{"compound": "Ti2Cu3", "space_group": "P4/nmm", "method": "r2SCAN+rVV10", "maximum on-site magnetic moment [μB]": 0.40, "saturation magnetisation μ_0M_s [T]": 0.00, "spin polarization ratio at the Fermi energy (absolute value) [%]": 0.00, "energetic preference for ferromagnetism over the lowest-lying alternative ordering [meV per magnetic atom]": -6}
{"compound": "Cs2SiB4O9", "space_group": "C2", "system": "(10-1) surface", "method": "DFT (r2SCAN)", "surface energy γ [J/m²]": 0.72}